Computed values

Compound & Symmetry & System & Method & net magnetization [μB per atom] \\
\hline
L10 CoNi & P4/mmm & (110) surface, 5.1 Å film & LDA & 1.2 \\